- tetragonal HfO$_2$ (P42/nmc) with Si on 6.25% of cation sites in a layer-by-layer filling of adjacent cation planes normal to the polar phase's b axis, stress-free, Hf30Si2O64 cell: r²SCAN (remark: not checked against measurements; the tetragonal cell is distorted, and is tetragonal only on average; the atoms moved further after the cell was relaxed, which leaves some stress) theoretical band gap E$_g$ (counting any defect levels) 5.21 eV
- amorphous InGaZnO4 of low density (5.24 g/cm³), O atom (bonded to 2 In and 1 Ga; 2.53 Å from the defect) at an O vacancy (charge +2; the missing O was bonded to 2 In and 2 Zn; nearest metals In at 2.4 Å, Zn at 2.4 Å, Zn at 2.5 Å, In at 2.7 Å and Ga at 3.4 Å): HSE06 on r2SCAN geometries (remark: such values missed their lab check; a learned potential made the glass) C_Q (e²qQ/h) of ¹⁷O 4.64 MHz
- amorphous phase of In-Ga-Zn-O with 10:1:1 cation stoichiometry, In atom (neighbours O at 2.08, 2.11, 2.11, 2.24, 2.29 and 2.52 Å; nearest metal Ga at 3.18 Å; 2.52 Å from the defect) at interstitial H (charge +1; as a hydroxyl; nearest metals In at 2.5 Å, In at 2.6 Å, In at 2.7 Å, In at 2.9 Å and In at 3.1 Å): LAK on r2SCAN geometries (remark: such values missed their lab check, which had only other elements; a learned potential made the glass; includes a lasting rearrangement of the glass) ¹¹⁵In NMR quadrupolar coupling parameter C_Q -245 MHz, asymmetry parameter of the nuclear quadrupole interaction 0.55
- diamond (C), point defect Na$_{C}$, charge +1, 2 unpaired electrons: PBEsol (remark: its small supercell probably lowers the symmetry; rough, as its spin state depends on the k-points; sensitive to a small gap between the defect's levels) Na self-force constant along the softest principal axis 16.0 eV/Å², Na self-force constant in the principal direction of intermediate stiffness 16.4 eV/Å², on-site spring constant k$_{max}$ of sodium in the direction of greatest stiffness 16.8 eV/Å²
- Al(acac)(CH$_3$)$_2$(ads) on RhAl(110) terminated by a mixed Al/Rh layer, acac: acetylacetonate: r2SCAN+rVV10//rev-vdW-DF2 (remark: the same calculation in rev-vdW-DF2 missed its lab check on binding energies) harmonic ΔG$_{ads}$ at 200 °C, 10 Pa -0.21 eV, harmonic ΔG$_{ads}$ at 300 °C, 10 Pa 0.15 eV, harmonic ΔG$_{ads}$ at 400 °C, 10 Pa 0.50 eV
- the aqueous cleavage of the Si-H bond of Si(SiH3)(NH2)(OH)-H (a cluster model of silicon with nitrogen) by OH⁻, 3 further explicit waters, etchant at 1 mol/L, associative path: PBE0-D3(BJ)/SMD//B3LYP-D4 (remark: this method missed its lab check) G$_{rel}$ of the reactant complex (RC) at 25 °C, with the infinitely separated reactants set to zero -6.8 kJ/mol, activation free energy ΔG‡ from the isolated reactants to TS1 at 25 °C (H transfer with formation of the Si-O bond) 42.4 kJ/mol, ΔG(separated reactants → intermediate adduct) at 25 °C 20.1 kJ/mol, Gibbs free energy of TS2 (Si–H cleavage and 2 H transfers) relative to the separated reactants at 25 °C 35.4 kJ/mol, relative free energy of the product complex (PC) at 25 °C, with the sum of the isolated reactants set to zero -81.2 kJ/mol
- Sn-doped orthorhombic Pbcn ZrO$_2$ with 37.5% of cation sites doped, stress-free, one quasi-random Zr20Sn12O64 cell: r²SCAN (remark: not checked against measurements; the monoclinic phase is strongly distorted) energy referenced to the monoclinic P2_1/c phase -2.7 meV per formula unit
- loss of one F atom from adsorbed MoF$_6$ to the Mo(110) surface, leaving MoF$_5$* and F*: optB88-vdW//rev-vdW-DF2 (remark: the same calculation in rev-vdW-DF2 missed its lab check; an adsorbed state has a lower form, perhaps behind a barrier; the saddle is mainly another motion than the bond's breaking) E$_a$ from the adsorbed reactant 0.61 eV
- gas-phase dissociative electron attachment e⁻ + HfCpBr3 → HfCpBr2 + Br⁻: ωB97M-V//ωB97X-D3(BJ) (remark: not checked against measurements) thermochemical threshold E$_{th}$(0 K) 1.04 eV
- TiAl$_3$ (I4/mmm), point defect Ni$_{Ti}$: PBEsol on r2SCAN geometries (remark: not checked against measurements) Ni impurity formation energy, referenced to bulk Ni and bulk Ti 1.26 eV
- Te-doped anatase TiO$_2$ (3 Te replacing Ti per 8 f.u.), one quasi-random cell, stress-free, space group P1: PBEsol (remark: not checked against measurements; the anatase cell is partly reconstructed) theoretical band gap E$_g$ 2.31 eV
- amorphous phase of In-Ga-Zn-O with 3:1:1 cation stoichiometry, In atom (bonded to 6 O; 3.51 Å from the defect) at an O vacancy holding two H (charge 0; as two H on metals; the missing O was bonded to 1 In and 3 Zn; nearest metals Zn at 1.9 Å, Zn at 2.1 Å, In at 2.1 Å, Zn at 2.8 Å and Zn at 3.3 Å): r²SCAN (remark: not checked against measurements; a learned potential made the glass; with the core hole its sign may differ) In 1s BE shift (initial state only) vs. mean In BE of the defect-free film -0.15 eV, ΔE$_B$(In 1s, initial state) with respect to the same site in the defect-free cell -0.12 eV
- gas-phase reaction Sn(SiMe3)Cl3 → SnCl3 + SiMe3: r2SCAN-D4//PBE0-D3(BJ) ΔH$_{diss}$(298 K) of the bond 277.6 kJ/mol
- the aqueous cleavage of the Si-O bond of Si(OH)3-OH by HF2⁻, no further explicit waters, etchant at 1 mol/L, associative path: r2SCAN-D4/SMD//B3LYP-D4 (remark: this method missed its lab check; with so few waters the separated reactants lie too high, so the etchant seems too reactive) Δ‡G at 25 °C (greatest increase from the reactants or any preceding local minimum) 42.3 kJ/mol, log10 of the Eyring rate constant per bond (s⁻¹) at 25 °C and 1 M etchant 5.4
- gas-phase dissociative electron attachment e⁻ + AcOtBu → OtBu⁻ + CH3CO, parent molecule: tert-butyl acetate: PBE0-D3(BJ)//ωB97X-D3(BJ) (remark: not checked against measurements) thermochemical threshold E$_{th}$(0 K) 2.42 eV
- loss of H⁻ from SiH$_2$BrI on gas-phase electron attachment to leave neutral SiHBrI: ωB97M-V//ωB97X-D3(BJ) (remark: not checked against measurements) thermochemical threshold E$_{th}$(0 K) 3.00 eV
- α-cristobalite SiO$_2$(101) slab bearing 4.9 single silanols (≡Si-OH) per square nanometer of surface, band of the O-H stretch of OH bonded to Si (the lower in wavenumber of 2 such; one mode per cell) at the reacting site after the step Hf-O-H* + HfCl4 → Hf-O-HfCl3* + HCl (earlier: HfCl4 binds at O-H and loses Cl as HCl, then H2O replaces the grafted group's Cl with OH, releasing HCl (three times)), 1.6 nm² cell: PBEsol (remark: not checked against measurements; the product may have lower forms; rough, from few k-points) IR intensity per cell summed over both in-plane directions 250 km/mol
- (Zn, Zr)-codoped w-Al$_{0.75}$Sc$_{0.25}$N with Zn on 8.33% and Zr on 8.33% of cation sites, stress-free, one quasi-random Al28Sc12Zr4Zn4N48 cell: LDA (remark: the same calculation in HSE06 missed its lab check) theoretical band gap E$_g$ (counting any defect levels) 1.99 eV
- amorphous In-Zn oxide (In:Zn = 5:1), In atom (bonded to 5 O; to 6 O without the defect; 2.32 Å from the defect) at an O vacancy (charge +2; the missing O was bonded to 4 In; nearest metals In at 2.1 Å, In at 2.2 Å, In at 2.3 Å, In at 2.3 Å and In at 3.4 Å): HSE06 on r2SCAN geometries (remark: such values missed their lab check, which had only other elements; a learned potential made the glass; includes a lasting rearrangement of the glass) ¹¹⁵In NMR quadrupolar coupling parameter C_Q -237 MHz
- gaseous AlMe3(PH3), name: trimethyl(phosphine)aluminium: PBE0-D3(BJ)//ωB97X-D3(BJ) (remark: not checked against measurements; the ion is at best metastable) E(neutral) − E(anion) at the anion's equilibrium geometry 1.21 eV
- TiN (Fm$\bar{3}$m), in shear on (110) along [1-10], other stresses relaxed: r²SCAN ρv² of the slowest elastic wave under 10.5% shear strain 127.2 GPa
- (2×2)-O/Ru(0001) (1/4 ML O, hcp) with an additional 11.9 Cl nm⁻² adsorbed, 1.01 nm² cell: r2SCAN+rVV10 (remark: a rebuilt layer, which a real surface needn't reach; from a provisional projection) pre-modification mean ICOHP of intact back-bonds to O and Ru at surface Ru sites that receive 1 added Cl -1.65 eV, mean ICOHP of the retained back-bonds between surface Ru bound to 1 newly introduced Cl and its O and Ru neighbours, following modification -1.64 eV
- gaseous CF3CHF, name: 1,2,2,2-tetrafluoroethyl radical: ωB97M-V//ωB97X-D3(BJ) weight of C-centered 2p orbitals in the relaxed anion's excess-electron orbital 69 %, weight of F-centered 2p orbitals in the relaxed anion's excess-electron orbital 15 %, weight of C-centered 2s orbitals in the relaxed anion's excess-electron orbital 12 %, r$_{rms}$ (added-electron orbital, anion at its optimized geometry) 1.4 Å
- SiHCl$_3$ + OH → SiCl$_3$ + H$_2$O (abstraction, gas phase): ωB97M-V//ωB97X-D3(BJ) Δ$_r$H(298 K) -101.4 kJ/mol, Gibbs free energy of the products relative to the reactants at 100 °C and 1 bar -105.4 kJ/mol, Gibbs free energy of the products relative to the reactants at 200 °C and 1 bar -106.3 kJ/mol, Gibbs free energy of the products relative to the reactants at 300 °C and 1 bar -107.2 kJ/mol, Gibbs free energy of the products relative to the reactants at 400 °C and 1 bar -107.9 kJ/mol
- gaseous Sn(nBu)Cl, name: butylchlorotin: ωB97M-V//ωB97X-D3(BJ) (remark: not checked against measurements) IP_ad 7.95 eV
- clean C54 TiSi$_2$(001) surface, surface Ti atom (bonded to 8 Si, and to Cl of the adsorbate; 0.1 Å above the adsorbate-free surface's top heavy atom) beside intact adsorbed AlMe2Cl, coverage 0.64 per nm²: RPBE ΔSCF on r2SCAN+rVV10 geometries (remark: its lab check passed, but had no case like this; the thin slab distorts; the surface is metastable, as it has a lower form; its calibration, in a metal, may not carry over; at best metastable, as a reacted form is lower) binding energy E$_b$ of the titanium 2p3/2 level with respect to the Fermi energy after calibration to one experimental line 454.07 eV
- the gas-phase dissociative electron attachment e⁻ + GeHF2 → GeF2⁻ + H: CCSD(T)//ωB97X-D3(BJ) (remark: not checked against measurements) thermochemical threshold E$_{th}$(0 K) 0.29 eV
- bixbyite In$_2$O$_3$ (Ia$\bar{3}$), point defect V$_{In}$, charge +1, spin 1, on the In site with 6 O at a mean 2.19 Å, about C1 symmetry, nucleus: O with 3 In at 2.07 to 2.13 Å, 2.98 Å from the atom with the most spin: HSE06 (remark: a lower, rearranged state exists; the state is in doubt) ¹⁷O HFC principal value A$_{ii}$ (lowest in magnitude) 0.29 MHz, ¹⁷O HFC principal value A$_{ii}$ (second largest in magnitude) -0.83 MHz, oxygen-17 hyperfine interaction tensor eigenvalue farthest from zero -8.35 MHz, core-polarization contribution to the ¹⁷O isotropic hyperfine coupling constant 2.54 MHz
- As dangling bond with one As, one Ga and one In back-bond near the Al$_2$O$_3$/As-terminated In$_{0.5}$Ga$_{0.5}$As(001) interface, 1.4 Å into the In0.5Ga0.5As from interface 2, the lower As-terminated (001) face of In0.5Ga0.5As against Al2O3, total charge 0, reaction: among the atoms of As• + HF, a step that breaks As-H and forms As-H: r2SCAN + transition-state theory with a kT/h prefactor (remark: one path at one site in one model; a more direct path may be much lower; more than one step, with one saddle converged; not checked against measurements) log10 of the ZPE-corrected forward rate constant in s⁻¹ at 125 °C -10.9, log10 of the ZPE-corrected forward rate constant in s⁻¹ at 400 °C -0.9
- HfZrO4 (P-1), P on O's site, an ordered alloy, on the 2i site with 1 Hf + 2 Zr + 1 O neighbours at a mean 2.20 Å: r²SCAN closest phosphorus–oxygen distance, charge state +5 1.57 Å, off-center displacement of P (charge state +5) 1.37 Å, closest phosphorus–oxygen distance, charge state +3 1.66 Å, off-center displacement of P (charge state +3) 1.34 Å, closest phosphorus–oxygen distance, charge state +1 1.77 Å, off-center displacement of P (charge state +1) 1.33 Å
- gas-phase dissociation Si(vinyl)Cl3 → Si(vinyl)Cl2 + Cl: CCSD(T)//ωB97X-D3(BJ) (remark: not checked against measurements) D_0 4.75 eV
- bond scission in a free SiF$_3$(O$_2$CH) molecule to form SiF$_3$ and O$_2$CH: CCSD(T)//ωB97X-D3(BJ) (remark: not checked against measurements) D_0 5.60 eV